Simulation summary

Task: estimate the HSE06 result for Cs2Cd2PBi (P4mm) (on the lattice of Cs2Cd2AsBi) (remark: doubtful).
Answer: theoretical electronic band gap 0.37 eV

Q: What does SevenNet-0+D3(BJ) (machine-learned potential) give for Bi3Se3O2 (I4/mmm)?
A: The average volume per atom is 22.4 A^3/atom.